Computed values

- hafnium(IV) silicate in I41/amd, Si-site Al neighboring Hf-site Ti, net charge 0, electron spin 1/2, roughly Cs local symmetry: r2SCAN on HSE06 geometries total net spin on aluminum atoms -0.01 electrons, total net spin on hafnium atoms -0.01 electrons, total net spin on oxygen atoms 1.05 electrons, total net spin on silicon atoms 0.00 electrons, total net spin on titanium atoms -0.03 electrons
- alpha-aluminium oxide, O-site C neighboring O-site F, 0 charge state, S = 1/2, symmetry close to C1: DD-PBE0 on HSE06 geometries total net spin on aluminum atoms 0.11 electrons, total net spin on carbon atoms 0.74 electrons, total net spin on fluorine atoms 0.00 electrons, total net spin on oxygen atoms 0.15 electrons
- wurtzite AlN in P63mc, Hf on Al's site next to O on N's site, charge +1, spin 1/2, about C1 symmetry: PBEsol on HSE06 geometries total net spin on aluminum atoms 0.33 electrons, total net spin on hafnium atoms 0.31 electrons, total net spin on nitrogen atoms 0.27 electrons, total net spin on oxygen atoms 0.09 electrons
- hexagonal lanthanum(III) oxide, La-site Al neighboring La-site Y, net charge -1, electron spin 1/2, roughly Cs local symmetry: HSE06 total net spin on aluminum atoms 0.00 electrons, total net spin on lanthanum atoms 0.43 electrons, total net spin on oxygen atoms 0.46 electrons, total net spin on yttrium atoms 0.11 electrons
- α-quartz germanium oxide, Ge-site Al neighboring Ge-site Hf, 0 charge state, S = 1/2, symmetry close to C1: PBEsol on HSE06 geometries (remark: HSE06, which gave the structure, may spread the hole too far) total net spin on aluminum atoms -0.01 electrons, total net spin on germanium atoms 0.00 electrons, total net spin on hafnium atoms 0.00 electrons, total net spin on oxygen atoms 1.02 electrons
- ordered Hf0.5Zr0.5O2 in Pc, Zr-site Al neighboring O-site C, polar orthorhombic phase, alternating Hf/Zr (001) layers, charge state 0, S = 1/2, O site coordinated by 1 Hf and 2 Zr (average distance 2.11 Å), approximately C1 symmetry: r2SCAN on HSE06 geometries total net spin on aluminum atoms 0.01 electrons, total net spin on carbon atoms 0.75 electrons, total net spin on hafnium atoms 0.01 electrons, total net spin on oxygen atoms 0.20 electrons, total net spin on zirconium atoms 0.02 electrons
- 3C-SiC in F-43m, Al on Si's site next to Al on Si's site, 3C polytype, charge -1, spin 1/2, about C2v symmetry: HSE06 total net spin on aluminum atoms 0.06 electrons, total net spin on carbon atoms 0.92 electrons, total net spin on silicon atoms 0.02 electrons
- zircon-type ZrSiO4, Si-site Al neighboring O-site F, net charge -1, electron spin 1/2, roughly Cs local symmetry: r2SCAN on HSE06 geometries total net spin on aluminum atoms 0.00 electrons, total net spin on fluorine atoms 0.03 electrons, total net spin on oxygen atoms 0.17 electrons, total net spin on silicon atoms 0.02 electrons, total net spin on zirconium atoms 0.78 electrons